Calculated properties

Formula & Space group & Case & Method & Remark & Result \\
\hline
gas-phase dissociative electron attachment e⁻ + MgCl(OEt) → MgCl + OEt⁻ & - & - & ωB97M-V//ωB97X-D3(BJ) & not checked against measurements & thermochemical threshold energy at 0 K 2.47 eV \\
Cu$_2$O(100) with a bridging OH density of 5.6 nm⁻², as a model of the native oxide on Cu & - & reaction [C2H5O]* + MoCl5 → Cl* + [C2H5O]MoCl4 at a full inhibitor layer of ethanol (bound by EtOH + OH* → C2H5O* + H2O; 5.6 per nm²), less one molecule per cell,, in-plane cell area 1.43 nm² & r2SCAN+rVV10 & not checked against measurements; in the adsorbed product the ligand only bridges to the surface; other bonds change too & reaction energy (from the separated reactants to the adsorbed products) -1.80 eV \\
the third transition state in the aqueous cleavage of the Si-N bond of Si(NH2)3-NHSiH3 (a cluster model of silicon nitride) by water (helped by ethylenediamine) & - & 3 further explicit waters, etchant at 1 mol/L, associative path; at this point: H transfer & ωB97M-V/SMD//B3LYP-D4 & - & Si-N Wiberg bond order (bond to the leaving group) 0.67; intrinsic atomic orbital charge on the central Si 1.70 e; intrinsic atomic orbital charge on the leaving N -1.17 e \\
wurtzite AlN with Zn on 16.7% of the cation sites and Zr on 16.7% of the cation sites & - & stress-free, one quasi-random Al32Zn8Zr8N48 cell & LDA & - & longitudinal sound speed along c at open circuit 8.25 km/s \\
H$_3$O⁺-promoted hydrolysis of the Si–O bond of the SiGe oxide model cluster Si(OH)$_3$-OGe(OH)$_3$ in water & - & 3 additional explicit water molecules, 1 M etchant, associative mechanism & LC-ωPBE-D3(BJ)/SMD//B3LYP-D4 & this method missed its lab check; the change with temperature is unreliable; probably too high, as the hydronium must stay beside the bond & log10 of the Eyring rate per bond in s⁻¹ (80 °C, 1 mol/L of etchant) -2.1; log10 of the Eyring rate per bond in s⁻¹ (160 °C, 1 mol/L of etchant) -1.5 \\
AlN:Cr (16.7 cat%), layered hexagonal structure with the layers fixed flat & - & fully relaxed, single Al$_{40}$Cr$_8$N$_{48}$ SQS & r2SCAN+rVV10 & an electronic state is unsure & effective coordination number of Al 4.7; mean bond length of Al 1.950 Å; effective coordination number of Cr 4.9; mean bond length of Cr 2.011 Å; effective coordination number of N 4.8; mean bond length of N 1.959 Å \\
ordered In$_{0.125}$Al$_{0.875}$N & Cm, No. 8 & $\mathrm{C_{N}}$, ordered alloy, Wyckoff position 2a, coordinated by 4 Al at an average distance of 1.92 Å & r2SCAN with HSE06 band edges & this method missed its lab check on levels & zero phonon line (electron capture at charge 0) 2.77 eV; relaxation energy (electron capture at charge 0) 0.77 eV; mean phonon energy (electron capture at charge 0) 75 meV; lower bound on the Huang Rhys factor (electron capture at charge 0) 10.3; classical barrier to nonradiative capture (electron capture at charge 0) 1.29 eV; emission width at 300 K (electron capture at charge 0) 0.60 eV \\
amorphous Si3N4 with 4.3 NH2 and 4.3 NH per nm² & - & reaction N-H* + Hf(NEtMe)4 → N-Hf(NEtMe)3* + HNEtMe (Hf(NEtMe)4 = tetrakis(ethylmethylamido)hafnium) at a full inhibitor layer of acetic acid (bound by AcOH + NH2* → C2H3O2* + NH3; 4.3 per nm²), 1.16 nm² cell, gas at 10 Pa & transition-state theory on HSE06-D3(BJ)//r2SCAN+rVV10 & not checked against measurements; its edge-sharing tetrahedra may be unusually reactive; one patch of a glass that a learned potential made; the slab has a lower form; with estimated vibrations & log10 of the reverse rate constant in s⁻¹ (250 °C) 6.9; log10 of the reaction probability per collision (250 °C) -22.0 \\
the reaction Mo((CH3)3CN)2(N(CH3)2)(NH2)* → Mo((CH3)3CN)2(HN(CH3)2)(NH)* on Mo/N-terminated β-Mo2N(001) & - & - & rev-vdW-DF2 & - & N-H distance in the transition state (breaking bond) 1.30 Å; N-H distance in the transition state (forming bond) 1.29 Å; magnitude of the transition state's imaginary frequency (rigid slab) 1364 cm-1; net Bader charge on the adsorbate in the transition state -1.28 e; zero-point correction to the forward barrier -0.19 eV \\
InF3(01-12) & - & reaction In* + 3 F* + PMe3(g) → In vacancy + InF3(PMe3)(g) at a top In atom (originally bonded to 6 F), 1.17 nm² cell & rev-vdW-DF2//r2SCAN+rVV10 & not checked against measurements & overall reaction energy per atom removed 2.73 eV \\
amorphous InGaZnO$_4$ with 6.9 OH per 100 Å² of surface & - & reaction [C4H9S]* + Ru(EtCp)2 → EtCp* + [C4H9S]Ru(EtCp) (Ru(EtCp)2 = bis(ethylcyclopentadienyl)ruthenium) at a full inhibitor layer of butanethiol (bound by BuSH + OH* → C4H9S* + H2O; 5.2 per nm²), 1.16 nm² surface unit cell, gas-phase pressure of 10 Pa & transition-state theory on rev-vdW-DF2//r2SCAN+rVV10 & not checked against measurements; from a constrained structure, not a true saddle; one patch of a glass that a learned potential made; the final products' energy is unknown; the slab has a lower form; with estimated vibrations & log10 of the net rate per site in s⁻¹, ignoring competing reactions (150 °C) -34.5; log10 of the net rate per site in s⁻¹, ignoring competing reactions (250 °C) -28.2; log10 of the net rate per site in s⁻¹, ignoring competing reactions (350 °C) -24.0 \\
gaseous RuH4 & - & name: ruthenium tetrahydride & ωB97M-V//ωB97X-D3(BJ) & - & Ru 4d share of the extra electron's orbital in the relaxed anion 65 %; H 1s share of the extra electron's orbital in the relaxed anion 26 %; Ru 5s share of the extra electron's orbital in the relaxed anion 4 %; share of the extra electron's orbital in the relaxed anion that lies outside the free atoms' occupied shells 5 %; root-mean-square radius of the extra electron's orbital in the relaxed anion 1.6 Å \\
substitutional nitrogen impurity (N_O) in amorphous In-Ga-Zn-O of composition In:Ga:Zn = 2:1:1 & - & charge +1, as N bonded to an O, with O bonded to In at 2.07 Å, In at 2.36 Å, and N bonded to Zn at 1.93 Å, In at 2.10 Å, In at 2.16 Å & r²SCAN & a learned potential made the glass & O-N bond length 1.502 Å; highest harmonic wavenumber of the defect's atoms, with the host held 820 cm-1; Bader charge of that O -0.86 e; Bader charge of that N -0.88 e \\
pristine rhodium (111) substrate & - & F atom (bonded to Ti, and to Rh of the surface; one of 3 alike) of intact adsorbed TiF4, surface coverage 1.01 nm⁻² & PBEsol ΔSCF on r2SCAN+rVV10 geometries & its lab check passed, but had no case like this & core-level F 1s binding energy (from the Fermi level, calibrated to one measured line) 683.48 eV \\
product complex of the gas-phase reaction Zr(N(CH3)2)4 + HOSiH2OSiH2OH → Zr(OSiH2OSiH2OH)(N(CH3)2)3 + HN(CH3)2 & - & singlet; path: proton relay through the neighboring OH; second reactant: a molecular model of a pair of neighbouring silanols; surface modeled: silica & ωB97M-V//ωB97X-D3(BJ) & not checked against measurements & enthalpy at 298 K relative to the separated reactants -193.9 kJ/mol \\
interstitial F at the metastable form of the coincidence interface of Al3Sc(111) with N-terminated wurtzite AlN(000-1) & - & area per solute 1.16 nm², supercell with 4:13 surface cells, rotation angle 13.9°, in-plane strains in AlN of 3.2% and 3.2% & RPBE & not checked against measurements; an idealized interface, with no sites tried inside the AlN; the clean interface may be only metastable & segregation energy from an interstitial site in bulk Al3Sc (negative if bound) (most stable site) -2.34 eV \\
α-Al$_2$O$_3$ (0001) (hydroxylated, bridging OH: 15.3 nm⁻²) & - & O atom (in a molecule with no bond to the surface; bonded to C; accepting 2 H bonds from O) of intact adsorbed acetylacetone (enol), surface coverage 0.73 nm⁻² & PBEsol ΔSCF on r2SCAN+rVV10 geometries & not checked against measurements; less sure, as electrons probably drifted into a level that the hole pulls down & core-level O 1s binding-energy shift (relative to O bonded to C in gaseous Hacac) -0.84 eV \\
zinc-blende Si$_{0.5}$Ge$_{0.5}$ & - & ($\mathrm{F_{i}}$ + $\mathrm{V_{Si}}$) complex, chemically ordered alloy, total spin moment of 0 μ_B in the +1 charge state and 1 μ_B in the 0 charge state & DD-r2SCAN + one-dimensional multiphonon theory with HSE06 coupling & the same atoms are lower as another defect; the carrier changes its orbital on the way; such values missed their lab check badly, and real capture can be far faster & direct multiphonon capture cross-section at 300 K (hole capture at charge 0) 7e-15 cm² \\
(2×2)-O_hcp/Ru(0001) at θ_O = 0.25 & - & O atom (bonded to 3 Ru of the surface; one of 2 alike) of reacted O2 (split into 2 × O (on Ru)), surface coverage 0.99 nm⁻² & r2SCAN ΔSCF on r2SCAN+rVV10 geometries & other products may be lower & core-level O 1s binding energy (from the Fermi level, calibrated to one measured line) 529.86 eV \\
cleavage of chlorine from surface-bound SiCl$_3$, with SiCl$_2$ and Cl both staying adsorbed, on CoSi$_2$(111) terminated by silicon & - & - & r2SCAN+rVV10//rev-vdW-DF2 & not checked against measurements & reaction energy (each species adsorbed separately) -0.09 eV \\
clean TiN(100) & - & reacted XeF2 (split into Xe (on Ti) and 2 × F (on Ti)), surface coverage 0.86 nm⁻² & r2SCAN on r2SCAN+rVV10 geometries & other products may be lower & work function with the adsorbate 3.59 eV \\
Si–N bond cleavage in the silicon oxynitride cluster model Si(OSiH$_3$)$_2$(NH$_2$)-NHSiH$_3$ by F⁻ in aqueous solution & - & 3 additional explicit water molecules, 1 M etchant, associative mechanism & ωB97M-V/SMD//B3LYP-D4 & this method missed its lab check & electronic energy of the third intermediate relative to the separated reactants (adduct) -76.4 kJ/mol; electronic energy of the fourth transition state relative to the separated reactants (H transfer) -40.7 kJ/mol; electronic energy of the fourth intermediate relative to the separated reactants (adduct) -50.2 kJ/mol; electronic energy of the fifth transition state relative to the separated reactants (H transfer) -28.4 kJ/mol; electronic energy of the fifth intermediate relative to the separated reactants (adduct) -31.9 kJ/mol; electronic energy of the sixth transition state relative to the separated reactants (Si-N breaks) -24.5 kJ/mol \\
reaction SiH2Cl2* → SiH2Cl* + Cl* on Si-terminated C54-TiSi2(111) precovered with 10.3 Cl per nm² & - & slab cell with a surface area of 1.36 nm² & RPBE//rev-vdW-DF2 & the layer has a lower arrangement that the search missed; the surface itself rearranges; counts from the reactant's rearranged layer; may include a further rebuilding of the surface; only an estimate, as no saddle converged; it binds differently on the clean surface; the clean surface's value is doubtful & energy of the transition state less that on the clean surface, both relative to the gas 3.80 eV \\
a single W adatom on bare Si(100), with buckled dimers (p(2×2)) & - & - & PBEsol & the same calculation in r2SCAN+rVV10 missed its lab check on metal adatoms; it lies within the top layers, so is no ordinary adatom & adsorption energy from the free atom (negative if bound) -6.911 eV \\